Computed values

When KNbO3 [Amm2] ((001)-plane biaxial strain: -2.4%) is calculated with r2SCAN meta-GGA, the longest distance from K to its first shell of neighbours is 3.099 Å and the strain normal to the (001) plane is 1.805 %.